Calculated properties

BAs:Ge (F-43m, N_Ge = 5.7×10²⁰ cm⁻³, 1.56% of B sites), periodic array of neutral dopants, at the undoped r2SCAN lattice, no spin-orbit coupling by r2SCAN (remark: the same calculation in HSE06 missed its lab check) → theoretical doping-induced band gap change between the host-like band edges -0.046 eV
initially clean Al(110) with 6.7 Cl atoms added per nm², recoil ejection of Cl from the surface, kick along the outward normal to the Cl atom, which has 1 Cl-Al bond to the surface and is outermost, 0.90 nm² cell at 0 K, one trajectory after a recoil of 4.793 eV by r2SCAN molecular dynamics → perpendicular kinetic energy E⊥ of Cl at 10.3 fs 4.02 eV, perpendicular kinetic energy E⊥ of Cl at 22.6 fs 2.96 eV, perpendicular kinetic energy E⊥ of Cl at 37.05 fs 2.10 eV, perpendicular kinetic energy E⊥ of Cl at 51.19 fs 1.55 eV, perpendicular kinetic energy E⊥ of Cl at 71.23 fs 1.08 eV, perpendicular kinetic energy E⊥ of Cl at 94.31 fs 0.82 eV
bare (0001)-oriented ruthenium surface, F atom (bonded to C; F-C 1.35 Å; one of 3 alike) of intact adsorbed hexafluoroacetylacetone (enol), coverage 0.99 per nm² by r2SCAN ΔSCF on r2SCAN+rVV10 geometries (remark: not checked against measurements) → core-level F 1s binding-energy shift (relative to F bonded to C in gaseous Hhfac, F-C 1.35 Å, after adding the adsorbate-free surface's work function) -2.21 eV, initial-state part of the F 1s shift (relative to F bonded to C in gaseous Hhfac, F-C 1.35 Å, after adding the adsorbate-free surface's work function) -0.25 eV, final-state (screening) part of the F 1s shift (relative to F bonded to C in gaseous Hhfac, F-C 1.35 Å, after adding the adsorbate-free surface's work function) -1.96 eV
anatase TiO2 (I41/amd) with Si at 3.12% of the Ti positions and a dopant density of 9.1 × 10²⁰ /cm³, periodic array of neutral dopants, at the undoped r2SCAN lattice, site symmetry -42m by r2SCAN (remark: not checked against measurements) → mean bond distance between the silicon atom and its first neighbours 1.804 angstrom, shortest Si nearest-neighbor distance 1.778 angstrom, maximum Si–ligand bond length 1.817 angstrom, deviation of the silicon position from the ideal site 0.00 angstrom, mean NN distance dNN of the replaced atom (undoped host) 1.951 angstrom
rock-salt MgO, cobalt-for-magnesium substitution (CoMg), net spin 1 μB at charge +2 and 0 μB at charge +1 by DD-r2SCAN (remark: the spin is unsure; a lower electronic state was found; such values missed their lab check) → Eem for electron capture at q = +2 (vertical, if radiative) 6.47 eV, Franck-Condon photoionization energy for electron release from charge +1 8.37 eV, Eem for hole capture at q = +1 (vertical, if radiative) 0.25 eV, vertical absorption energy for exciting a valence band electron to the defect at charge +2 2.15 eV
a 4-atom In cluster on bare rutile TiO2(110), unreacted with the surface by r2SCAN+rVV10 (remark: this method missed its lab check; a larger cell may hold a lower, longer shape; depends on the slab's thickness) → relative energy of the upright or heaped isomer with respect to the flat-lying isomer 0.50 eV
ligand-exchange intermediate for Co(CH2CHCH2)(CO)3(g) + AlH(CH3)2(g) → CoH(CO)3(g) + Al(CH2CHCH2)(CH3)2(g), singlet, with both the old and the new bonds, off the path by ωB97X-D3(BJ) (ωB97X-V for some structures) → S − S(separated reactants) at 298 K and 1 bar -180.2 J/(mol K)
zinc-blende SiGe in F-43m, zinc-for-silicon substitution (ZnSi), an ordered alloy, net spin 1 μB at charge -1 and 0 μB at charge -2 by DD-r2SCAN → ΔQ (-1/-2) 1.49 amu^½ Å, maximum displacement of any atom between the q = -1 and q = -2 geometries 0.06 angstrom
CoSi in P213, B20 structure, in shear on (001) along [110], other stresses relaxed by r2SCAN (remark: this method missed its lab check; the crystal gives way abruptly) → ideal shear strength τ_max (first peak of true stress vs. strain) 23.4 GPa
otherwise adsorbate-free GaAs(110) surface, reaction Cl* + H* → HCl(g) (recombinative desorption) at two top atoms that face each other across a trough (Ga-Cl and As-H), 1.35 nm² cell by ωB97M-V//r2SCAN+rVV10 (remark: not checked against measurements) → reaction energy to the separated products 1.07 eV
CO/PtSi(011) (b < a < c setting, Si-terminated) with 5.1 Cl/nm² preadsorbed, 1.58 nm² cell by rev-vdW-DF2 (remark: this method missed its lab check on clean surfaces) → chemisorption or physisorption energy (negative if bound) -0.49 eV, shift in adsorption energy vs. the clean surface (positive if weaker) 0.15 eV
second intermediate in the aqueous cleavage of the Hf-O bond of Hf(OSiH3)2(OH)-OSiH3 (a cluster model of a silicate of Hf) by HF2⁻, 3 further explicit waters, etchant at 1 mol/L, a path on which the metal first binds the new group; at this point: with the bond whole and a new group other than water on the metal by B3LYP-D4/C-PCM → length of the Hf–O bond to the leaving group 2.093 angstrom